First-principles data

1. monoclinic Cs$_{2}$NaBAs$_{2}$ [C2/m, #12]: r2SCAN+rVV10 density of states effective mass for electrons 0.99 m₀, conduction band effective density of states N$_{c}$ at room temperature 2.5e+19 cm⁻³, splitting between the lowest and second-lowest conduction bands 0.54 eV, effective mass of a hole (m*$_{h}$) 2.5 m₀, hole density-of-states effective mass 3.1 m₀, effective density of states in the valence band at room temperature 1.4e+20 cm⁻³
2. tetragonal FeCoRh [I4mm, #107]: DFT (r2SCAN) EFG tensor eigenvalue V$_{zz}$ for Fe 0.56 ×10²¹ V/m², asymmetry parameter η of the Fe EFG tensor 0.00, EFG tensor eigenvalue V$_{zz}$ for Co 1.33 ×10²¹ V/m², asymmetry parameter η of the Co EFG tensor 0.00, magnitude of C$_{Q}$(Co) 13.5 MHz, highest pure quadrupole resonance frequency of cobalt 2.89 MHz
3. tetragonal Eu$_{2}$GaO$_{3}$F [P4/nmm, #129]: DFT (r2SCAN) average net Bader charge per Eu atom 1.58 e, average net Bader charge per Ga atom 1.93 e, average net Bader charge per O atom -1.41 e, average net Bader charge per F atom -0.88 e
4. trigonal BaZnMo$_{2}$O$_{8}$ [P$\bar{3}$m1, #164]: DFT (r2SCAN) magnitude of C$_{Q}$(Zn) 3.13 MHz, highest pure quadrupole resonance frequency of zinc 0.939 MHz, EFG tensor eigenvalue V$_{zz}$ for Mo 6.23 ×10²¹ V/m², asymmetry parameter η of the Mo EFG tensor 0.00, magnitude of C$_{Q}$(Mo) 3.31 MHz, highest pure quadrupole resonance frequency of molybdenum 0.994 MHz
5. CrB-type CaSi: DFT (r2SCAN) shortest Si–Si distance 2.44 Å, NN Ca–Si separation 3.09 Å
6. monoclinic La$_{4}$FeCl$_{5}$ [C2/m, #12]: r2SCAN+rVV10 NN La–Fe separation 2.37 Å, NN La–Cl separation 2.90 Å
7. triclinic C$_{13}$H$_{14}$Cl$_{2}$N$_{2}$O$_{2}$RuS [P$\bar{1}$, #2]: r2SCAN+rVV10 NN H–C separation 1.08 Å, NN N–O separation 1.16 Å, NN N–C separation 1.34 Å, shortest C–C distance 1.38 Å, NN O–S separation 1.56 Å, NN N–Ru separation 1.71 Å
8. rhombohedral SrCaCuZn [R3m, #160]: r2SCAN+rVV10 Cu 3d orbital occupancy per atom 9.9, Cu 3d-band center vs. E$_{F}$ (occupied states) -3.13 eV, Zn 3d orbital occupancy per atom 10, Zn 3d-band center vs. E$_{F}$ (occupied states) -7.46 eV
9. TiP2H8Br6 [P-3m1]: hybrid DFT (HSE06) calculated electronic band gap 2.77 eV
10. BaIrAs [P213]: r2SCAN+rVV10 elastic stiffness constant C$_{11}$ 119 GPa, elastic stiffness constant C$_{12}$ 77.5 GPa, elastic stiffness constant C$_{44}$ 34.9 GPa
11. orthorhombic MnNi$_{6}$Zn$_{5}$ [Cmmm, #65]: DFT (r2SCAN) mean Bader basin volume V$_{Bader}$ of Mn 10.6 Å3, mean Bader basin volume V$_{Bader}$ of Ni 12.2 Å3, mean Bader basin volume V$_{Bader}$ of Zn 11.2 Å3
12. orthorhombic BaAg$_{4}$Se$_{3}$ [Cmcm, #63]: hybrid DFT (HSE06) calculated electronic band gap 0.81 eV
13. tetragonal HfGa$_{2}$Al$_{3}$ [P$\bar{4}$m2, #115]: DFT (r2SCAN) reflectance trough wavelength 460 nm, reflectance at the dip minimum 55 %
14. C22H32N2O11 [P1]: r2SCAN+rVV10 NN H–O separation 0.97 Å, NN H–N separation 1.03 Å, NN C–H separation 1.08 Å, NN C–O separation 1.22 Å, shortest C–C distance 1.39 Å
15. orthorhombic LaPtAgAl$_{5}$ [Imm2, #44]: DFT (r2SCAN) resistivity–mean free path product along the worst axis 21.8 ×10⁻¹⁶ Ω m²
16. tetragonal Hf$_{2}$Au$_{2}$In [P4$_{2}$/mnm, #136]: DFT (r2SCAN) mean Bader basin volume V$_{Bader}$ of Hf 14.6 Å3, mean Bader basin volume V$_{Bader}$ of Au 23.9 Å3, mean Bader basin volume V$_{Bader}$ of In 22.4 Å3